Relaxed structures from a DFT study of amorphous Ru36W24C40; melt-quenched

They can include metastable forms, forms that only their symmetry keeps from distorting, and reference structures, such as a clean host or a free molecule. Many lattices were held, and may come from another functional. Learned potentials proposed many of the starting structures, and made any amorphous part.

A cell of the glass (56 C, 50 Ru and 34 W atoms), relaxed in PBEsol with its volume free:
140
Lattice="11.6704 0 0 0 11.6704 0 0 0 11.6704" pbc="T T T"
Ru 0.762 1.753 0.007
W 9.959 6.231 0.109
C 4.903 11.042 0.264
C 0.421 6.646 0.458
Ru 8.711 0.936 0.626
C 9.502 10.731 0.638
W 1.2 4.67 0.692
Ru 6.04 4.929 0.682
W 7.357 7.229 0.722
C 3.794 1.947 0.807
C 3.811 7.907 0.801
C 10.689 4.379 0.919
W 0.77 10.892 1.052
W 8.679 4.286 1.547
Ru 1.933 7.452 1.536
Ru 7.744 10.107 1.562
Ru 6.531 2.499 1.733
Ru 10.633 2.493 1.709
C 0.973 2.71 1.705
Ru 3.727 3.926 1.738
Ru 5.291 9.086 1.707
C 11.297 9.304 1.808
C 8.907 6.341 2.008
W 5.1 0.319 2.134
W 9.503 8.303 2.137
C 8.548 2.276 2.29
Ru 4.453 6.485 2.306
Ru 2.871 10.013 2.29
Ru 2.722 1.279 2.415
C 1.829 3.513 2.457
C 5.687 4.176 2.498
Ru 10.011 10.925 2.569
C 1.448 11.459 2.841
C 6.36 10.559 2.968
W 6.941 5.9 3.107
W 7.788 0.679 3.307
W 2.171 5.435 3.37
C 1.042 7.3 3.411
C 5.926 1.71 3.529
C 4.941 8.082 3.492
W 0.709 9.448 3.502
C 10.996 1.827 3.643
C 8.229 4.489 3.734
C 0.128 6.157 3.697
W 7.047 8.701 3.758
C 10.155 0.751 4.011
W 9.707 6.149 3.973
C 9.383 9.5 4.091
W 4.676 10.2 4.232
W 9.363 2.973 4.333
Ru 4.862 4.4 4.314
Ru 3.048 7.944 4.309
Ru 2.108 2.938 4.386
C 9.881 8.188 4.367
C 0.069 2.618 4.574
W 4.215 1.465 4.706
Ru 2.074 11.623 4.692
C 2.723 9.769 5.045
C 2.999 4.689 5.058
W 11.663 4.649 5.181
Ru 10.71 10.895 5.212
Ru 6.755 2.35 5.321
W 5.695 6.987 5.307
Ru 0.039 7.593 5.286
C 7.34 0.463 5.432
Ru 8.088 10.32 5.502
C 6.086 9.414 5.614
Ru 7.972 5.008 5.667
C 4.956 3.101 5.85
Ru 8.58 7.566 6.041
C 0.717 0.31 6.101
C 9.925 5.656 6.123
C 8.564 3.133 6.259
Ru 2.172 6.092 6.306
C 3.873 7.171 6.348
Ru 5.659 11.536 6.374
Ru 0.648 2.265 6.538
Ru 4.062 9.29 6.634
W 1.281 9.896 6.569
W 8.802 1.117 6.744
W 3.091 3.485 6.829
Ru 5.498 4.666 6.95
C 6.981 6.42 6.909
C 9.508 10.673 6.867
C 1.059 4.451 6.976
Ru 3.018 0.709 7.222
C 0.678 7.813 7.173
Ru 11.437 5.999 7.48
W 6.804 9.052 7.551
Ru 10.602 9.141 7.582
Ru 11.132 0.13 7.667
Ru 10.081 3.62 7.684
C 4.875 0.927 7.918
W 7.462 3.459 7.983
C 8.65 8.115 8.027
C 2.775 10.174 8.004
Ru 5.049 7.289 8.053
C 7.215 5.837 8.2
Ru 2.362 7.996 8.257
C 11.219 2.149 8.566
C 2.7 2.42 8.677
Ru 4.781 2.786 8.719
C 6.768 10.688 8.658
Ru 6.845 1.053 8.752
Ru 3.289 5.389 8.777
W 4.575 10.767 8.836
W 1.053 3.795 8.905
Ru 8.812 10.719 8.861
Ru 1.27 1.158 9.208
W 0.939 10.11 9.259
C 10.727 5.412 9.379
Ru 9.998 7.344 9.357
W 9.37 1.544 9.462
Ru 8.658 5.139 9.517
Ru 5.846 5.104 9.624
Ru 7.328 7.371 9.58
C 10.587 9.46 9.614
C 4.595 6.682 9.837
W 0.851 6.345 10.091
C 1.534 8.295 10.069
C 2.194 4.837 10.462
W 10.621 3.611 10.648
Ru 6.7 10.808 10.667
Ru 10.63 11.31 10.721
C 1.153 11.573 10.736
C 7.402 1.066 10.762
W 3.241 3.065 10.755
W 7.476 3.171 10.825
C 5.358 3.485 10.768
Ru 5.132 8.355 10.802
C 4.342 10.296 10.859
W 8.894 9.127 10.991
Ru 5.395 1.46 11.268
Ru 3.035 0.297 11.426
C 10.413 1.651 11.408
C 7.923 5.322 11.42
Ru 2.613 9.281 11.407
W 11.507 8.557 11.465
W 3.689 5.975 11.552
C 6.83 9.057 11.641

A cell of the glass (56 C, 50 Ru and 34 W atoms), relaxed in PBEsol with its volume free:
140
Lattice="11.7038 0 0 0 11.7038 0 0 0 11.7038" pbc="T T T"
W 9.096 11.438 0.033
C 0.049 3.254 0.139
W 6.672 7.537 0.077
C 0.893 8.927 0.12
Ru 1.4 11.254 0.137
C 5.297 3.807 0.162
C 9.054 1.75 0.497
Ru 10.528 4.965 0.53
Ru 6.524 10.637 0.61
C 11.176 11.351 0.619
W 9.559 8.639 0.781
Ru 1.585 2.213 1.118
C 11.673 8.235 1.101
W 8.255 3.526 1.194
C 2.969 10.88 1.286
Ru 3.054 5.05 1.547
Ru 5.77 2.309 1.605
W 0.881 6.288 1.643
Ru 8.326 6.243 1.678
W 4.589 7.449 1.673
C 8.317 10.34 1.685
W 5.944 5.096 1.79
Ru 10.723 2.697 1.917
C 5.99 0.296 1.975
W 2 9.017 2.021
W 8.018 0.853 2.242
Ru 7.268 8.682 2.329
C 3.035 3.078 2.385
C 11.397 4.754 2.468
W 4.51 10.499 2.512
Ru 10.87 0.048 2.552
C 9.203 7.818 2.628
Ru 1.899 0.024 2.838
C 4.273 2.612 2.91
C 0.597 1.605 2.96
C 0.524 10.353 2.993
C 9.098 2.73 3.233
W 11.12 8.62 3.172
C 3.778 8.681 3.169
W 1.247 3.619 3.4
C 7.643 5.3 3.351
C 5.085 6.152 3.358
Ru 2.804 6.892 3.515
Ru 9.677 4.614 3.556
Ru 5.283 0.968 3.736
Ru 7.216 3.275 3.674
Ru 8.98 10.229 3.81
C 9.276 0.467 3.876
Ru 4.06 4.446 3.864
C 1.161 7.957 4.017
Ru 0.305 6.08 4.189
C 3.485 11.616 4.157
W 8.441 6.996 4.324
W 5.568 8.009 4.282
Ru 10.697 2.124 4.464
C 7.498 8.888 4.533
C 2.205 5.269 4.554
Ru 3.622 9.626 4.947
C 10.565 9.552 5.045
Ru 1.777 1.377 5.118
W 6.237 5.394 5.141
W 0.879 10.243 5.086
Ru 6.397 10.486 5.136
C 10.194 5.851 5.179
W 7.93 1.401 5.298
C 0.589 3.097 5.428
C 5.969 0.757 5.647
Ru 5.229 2.809 5.812
C 7.326 3.471 5.778
Ru 10.744 7.668 5.847
Ru 10.294 11.471 5.844
Ru 3.927 6.447 5.927
Ru 1.632 7.891 6.009
W 2.559 3.928 6.09
W 4.085 0.204 6.193
Ru 8.758 4.863 6.214
C 5.849 7.177 6.194
C 0.613 0.261 6.259
C 9.736 1.697 6.263
W 8.697 9.415 6.302
Ru 11.581 4.69 6.435
C 3.231 1.986 6.455
C 4.65 4.634 6.573
W 5.109 8.959 6.995
C 6.967 10.029 7.094
W 11.538 1.993 7.165
C 9.225 7.623 7.178
C 1.588 5.309 7.265
C 3.201 7.784 7.272
Ru 2.656 9.843 7.324
C 8.418 6.501 7.429
Ru 6.336 1.062 7.688
C 10.209 4.102 7.74
C 9.917 10.631 7.728
Ru 8.774 2.652 7.77
C 0.827 8.767 7.783
W 6.394 3.899 7.901
Ru 0.325 10.998 7.98
W 6.452 6.743 8.177
Ru 10.541 8.793 8.247
C 6.259 10.505 8.201
Ru 3.738 5.169 8.319
W 3.877 2.271 8.468
C 8.138 0.949 8.616
W 1.393 6.848 8.581
Ru 1.462 3.846 8.652
Ru 8.627 5.047 8.764
C 2.236 11.127 8.86
W 4.329 11.269 8.877
Ru 9.884 0.333 9.161
C 5.89 2.399 9.159
C 5.522 5.272 9.246
Ru 3.727 7.719 9.204
C 11.532 1.696 9.296
C 0.283 5.404 9.626
Ru 1.739 1.115 9.664
W 10.764 3.699 9.735
C 7.318 7.627 9.746
Ru 5.806 9.131 9.792
W 1.699 9.355 9.825
Ru 7.158 11.474 9.827
C 3.014 4.06 9.871
C 10.049 8.164 10.033
W 8.06 2.337 10.31
Ru 8.412 9.261 10.264
W 6.937 4.988 10.744
Ru 11.006 9.963 10.704
C 9.028 4.487 10.83
C 5.18 11.027 10.788
W 5.382 1.404 10.857
Ru 8.947 6.637 10.856
W 11.614 7.139 10.931
W 4.243 5.578 10.988
Ru 11.173 1.416 11.245
Ru 1.298 4.722 11.238
C 4.618 7.729 11.158
Ru 3.492 2.923 11.353
C 6.593 3.08 11.6
Ru 2.51 7.439 11.558
Ru 3.997 9.624 11.643

A cell of the glass (56 C, 50 Ru and 34 W atoms), relaxed in PBEsol with its volume free:
140
Lattice="11.6252 0 0 0 11.6252 0 0 0 11.6252" pbc="T T T"
Ru 5.284 2.856 0.041
C 11.468 7.769 0.009
C 6.673 10.322 0.038
C 9.393 11.49 0.005
C 3.86 1.296 0.202
Ru 3.33 10.479 0.191
C 2.498 0.882 0.45
W 3.447 4.814 0.624
W 8.02 2.946 0.934
C 1.624 3.843 0.937
Ru 5.431 0.322 0.997
W 7.808 5.96 1.106
W 2.732 7.46 1.31
Ru 11.553 6.369 1.409
C 2.039 9.479 1.386
C 7.295 1.014 1.549
W 8.162 10.318 1.474
W 0.266 2.354 1.619
C 5.229 4.262 1.636
Ru 5.534 9.272 1.57
Ru 10.676 11.534 1.616
C 9.636 6.579 1.73
C 7.358 8.233 1.679
Ru 2.983 2.429 1.825
C 6.645 4.308 1.878
Ru 5.302 6.453 1.883
C 9.946 9.411 1.882
C 4.079 10.781 2.07
W 1.794 11.45 2.145
Ru 9.884 4.449 2.216
W 0.27 8.883 2.221
C 9.875 2.486 2.498
C 4.272 7.923 2.71
W 1.55 4.802 2.797
W 6.104 2.422 2.901
C 1.171 6.983 2.893
Ru 8.668 0.927 3.053
Ru 4.113 4.505 3.239
W 8.604 7.843 3.27
Ru 4.088 0.649 3.378
W 6.484 11.131 3.421
C 0.255 10.962 3.539
C 0.91 2.948 3.551
Ru 7.515 5.201 3.62
W 3.256 9.546 3.616
Ru 2.992 6.826 3.937
Ru 10.018 10.286 3.894
W 11.18 1.395 4.021
C 9.469 5.188 3.996
Ru 11.006 6.548 4.036
W 5.926 8.352 4.017
C 7.655 9.712 4.385
W 2.899 2.671 4.547
Ru 9.26 3.186 4.466
C 7.269 2.612 4.615
C 10.34 8.38 4.631
Ru 1.862 0.081 4.749
Ru 0.711 9.246 4.783
C 2.424 4.941 4.906
C 7.338 6.888 4.866
C 4.721 9.737 5.018
Ru 5.393 6.047 5.098
C 2.183 7.988 5.311
C 3.735 0.899 5.359
Ru 5.981 1.057 5.364
Ru 5.416 3.492 5.427
W 0.5 3.855 5.376
C 3.739 4.628 5.446
W 8.363 11.599 5.545
C 0.404 1.78 5.908
C 11.536 5.79 5.938
Ru 8.792 8.989 5.968
W 9.431 5.215 6.116
C 8.019 6.831 6.136
Ru 6.282 10.104 6.149
Ru 4.018 8.135 6.201
C 1.782 2.541 6.378
Ru 10.98 7.655 6.447
C 1.408 10.696 6.428
Ru 1.924 6.301 6.509
Ru 7.754 2.916 6.649
Ru 11.017 10.557 6.618
W 3.603 10.834 6.567
Ru 10.316 2.367 6.964
C 9.752 0.432 7.07
C 5.898 2.461 7.149
W 3.837 2.046 7.163
C 5.084 6.731 7.208
Ru 6.837 5.528 7.292
W 1.634 8.838 7.303
Ru 4.207 4.936 7.422
Ru 1.19 0.862 7.518
C 10.014 9.237 7.699
C 8.583 0.248 7.969
W 6.492 0.532 8
W 11.58 5.31 8.065
C 6.319 10.022 8.106
Ru 1.906 3.468 8.172
W 8.649 7.243 8.166
C 4.006 0.306 8.256
Ru 9.023 4.48 8.443
C 1.237 6.966 8.48
Ru 5.91 8.079 8.48
W 3.298 7.025 8.784
W 8.237 9.899 8.809
Ru 6.048 3.323 8.991
C 3.785 3.647 8.989
Ru 11.159 8.026 8.987
W 10.468 0.325 9.075
Ru 8.463 2.068 9.09
C 0.973 9.636 9.133
C 10.107 6.113 9.187
C 4.034 8.866 9.184
Ru 2.859 10.546 9.189
Ru 11.123 3.028 9.32
C 0.729 1.409 9.418
C 0.974 4.422 9.796
Ru 7.301 5.744 9.927
C 0.058 10.414 9.862
Ru 4.666 0.959 9.982
W 5.526 10.255 10.017
Ru 4.815 5.463 10.141
C 9.02 8.49 10.07
C 3.786 3.693 10.436
Ru 1.111 6.391 10.518
C 7.082 2.605 10.658
C 9.559 3.714 10.733
W 1.848 2.775 10.778
C 3.065 6.495 10.944
W 7.527 0.561 10.979
W 9.718 6.805 11.039
Ru 4.559 7.959 10.996
Ru 0.874 0.242 11.077
C 8.618 4.742 11.114
Ru 1.227 9.075 11.121
W 7.224 8.266 11.185
W 10.28 9.63 11.241
Ru 10.085 1.775 11.336
Ru 11.35 4.268 11.548
C 6.017 6.494 11.488
